Calculated properties

Pb₄Zr₃O₁₀ (space group I4/mmm) by HSE06 hybrid DFT -> average volume per atom 15 Å³ per atom
KTiF2BrCl (space group I4/mmm) by DFT (PBEsol) -> bulk modulus K 49 GPa
RbPtO6Cl (space group P312), -1% uniaxial strain along [0001] by r2SCAN meta-GGA -> unit cell dimension a 4.899 Å, lattice parameter c 6.284 Å, theoretical density 5.237 g/cm³, nearest-neighbor distance averaged over all atoms 1.864 Å, shortest Pt–X distance (X in the first shell) 1.986 Å, largest Pt–ligand distance in the first coordination shell 1.986 Å
AuBO₂ (space group Cc), keeping the AgBO₂ lattice by r2SCAN meta-GGA -> nearest-neighbor distance averaged over all atoms 1.540 Å, mean distance between the gold site and the 2 closest atoms 2.073 Å
Li2PdGa (space group F-43m) by HISS -> average volume per atom 14 Å³ per atom
Pt₂AgGa₂ (space group P3̄m1) by SCAN -> density of electronic states g(E) within roughly 0.2 eV on either side of the Fermi level 0.329 states/eV per atom
ordered YClI₁.₅Br₀.₅ (space group P1) by PET-OMat-S+D3(BJ) (machine-learned potential) -> bulk modulus K 10 GPa
ordered ZnSe₀.₅Te₀.₅ (space group P4̄m2) by HSE06 hybrid DFT (remark: doubtful: it includes the strain energy of another functional's geometry) -> ΔE_f -0.7 eV per atom